derived from the RPA on formation and cohesion (on r²SCAN's orbitals) predicts that γ-dicalcium silicate in Pnma, No. 62 has a formation energy per O atom by the RPA of -5.87 eV.
r2SCAN meta-GGA predicts that Fe5Ga in Cmmm has a volume of 12 Å³ per atom.
r2SCAN meta-GGA gives a (100) slab of Ca4LiB3N6 in Im-3m, No. 229 (remark: may be polar) a surface energy of 1.7 J/m².
r2SCAN meta-GGA predicts that Zn2Ge2Sb3P in C2, No. 5 has a volume of 26 Å³ per atom.